DFT results

short-circuited Mo(110)/Hf0.5Zr0.5O2(001)/Mo(110) capacitor with a polar Pca2_1 film, 8 cation layers, chemically ordered alloy, body-centered cubic Mo strained into lattice match with the film, sharp-interface monodomain model, P relative to Fm-3m fluorite, top-interface H excess of 1/2 per terminating cation, polarized from bottom to top
functional: r²SCAN+rVV10
remark: not checked against measurements; includes any change in the interface's reconstruction
energy change from the stoichiometric interface (relative to H2 at 0 K, uncorrected): -0.75 eV per H added

a shorted capacitor of polar (Pca21) Hf0.5Zr0.5O2 (001) between W(110) electrodes, 8 cation planes thick, ordered alloy, bcc W strained to fit the film, abrupt single-domain model, polarization counted from cubic fluorite, with 1/2 H added for each outermost cation at its top interface, polarized toward the top interface
functional: PBEsol on r²SCAN+rVV10 geometries
remark: not checked against measurements; includes any change in the interface's reconstruction
energy change from the stoichiometric interface (relative to H2 at 0 K, uncorrected): -0.68 eV per H added

short-circuited Ru(0001)/Hf0.5Zr0.5O2(111)/Ru(0001) capacitor with a polar Pca2_1 film, cation-ordered monodomain film of 6 cation layers, hcp Ru strained to the film lattice, sharp interfaces, P relative to cubic fluorite, top interface with 1/2 excess H per terminal cation, P toward the top electrode
functional: RPBE on r²SCAN+rVV10 geometries
remark: not checked against measurements; includes any change in the interface's reconstruction
energy change from the stoichiometric interface (relative to H2 at 0 K, uncorrected): -0.33 eV per H added